DFT results

crystal  symmetry  case  theory  remark  result
PtGe2  Pnnm  dilute Si solute  r2SCAN meta-GGA  it replaces Ge; with a chemical potential of 0.0 eV for the replaced atom  dissolution energy from the elemental solute -0.12 eV
rhombohedral lanthanum orthochromite (10$\bar{1}$1)  -  terminated by a half-occupied layer of LaO over O, from the bulk band edges  r²SCAN+U  -  ionization energy 4.2 eV
α-Al$_{2}$O$_{3}$  -  N-Y pair (NO–YAl)  PBE0  N_O–Y_Al(+4) may not be converged; the host may rearrange around N_O–Y_Al(+3); the host may rearrange around N_O–Y_Al(+4)  (4+/3+) level relative to the valence band maximum 0.84 eV
TmNiGe$_{2}$(0 1 0) surface  Cmcm  terminated by Ge over Tm  r2SCAN meta-GGA  -  E$_{vac}$ − E$_{F}$ 4.9 eV
alpha-YSF  -  Cl replacing S (ClS)  HSE06 hybrid DFT  -  (+/0) level relative to the valence band maximum 2.26 eV; (+/0) level's depth below the conduction band minimum 0.02 eV
BiCr$_{3}$(BO$_{3}$)$_{4}$(11$\bar{2}$3) surface  R32  terminated by 2 O over half a plane of O, B (out of BO) and 2 Cr, from the bulk band edges  HSE06 hybrid DFT  -  EA 2.6 eV
V$_{2}$Te$_{2}$O$_{7}$F$_{2}$  P$\bar{1}$  -  r²SCAN+U+rVV10  -  enthalpy of formation -2.0 eV atom⁻¹
Gd$_{0.875}$Ca$_{0.125}$TiO$_{3}$  Pnma  random solid solution  r²SCAN+U  -  enthalpy of formation -3.5 eV atom⁻¹
CaLa5In3  P-62m  (0001) surface, ending in Ca over La3In3  r2SCAN meta-GGA  -  E$_{vac}$ − E$_{F}$ 2.8 eV
Sr$_{3}$GeO$_{5}$  P4/ncc  O vacancy defect (VO), Wyckoff 4c, x = 0.25, y = 0.25, z = 0.29, in the chemical potential limit that most favors the defect  r²SCAN with HSE06 band edges  further charges may be stable  defect formation energy with E$_{F}$ halfway between the VBM and CBM 0.36 eV
InGaSn$_{2}$S$_{5}$  Cmc2$_{1}$  -  r²SCAN+rVV10  -  exfoliation energy 43.2 meV/Å^2; exfoliation energy per atom 114 meV/atom; exfoliation energy without layer relaxation 56.9 meV/Å^2
BaCaV$_{2}$O$_{7}$(1 0 1) surface  Pnma  terminated by 2 O over Ca  r2SCAN meta-GGA  -  Δz of surface O (positive away from the slab center) 0.02 Å
3C-SiC  F$\bar{4}$3m  Al-vacancy pair (AlSi–VSi)  r2SCAN meta-GGA  Al_Si–v_Si(+1) can rearrange into a lower defect; Al_Si–v_Si(0) can rearrange into a lower defect; Al_Si–v_Si can rearrange into a lower defect  (+/0) level relative to the valence band maximum -0.13 eV
GaP  F$\bar{4}$3m  Sn$_{i}$ diffusion, zinc-blende, +2 charge state  HSE06 hybrid DFT  -  migration energy (E$_{m}$) for three-dimensional transport 1.35 eV
BaYCuSe$_{3}$(1 3 0) surface  Cmcm  terminated by Cu over Ba, from the bulk band edges  r²SCAN+rVV10  -  ionization energy 4.1 eV
Na$_{2}$Mg$_{2}$NiH$_{6}$(1 0 1) surface  Pnma  terminated by Na over 2 H (out of NaH$_{2}$), Na, Na (out of NaH$_{2}$) and NaH$_{3}$, from the bulk band edges  r2SCAN meta-GGA  -  ionization energy 2.7 eV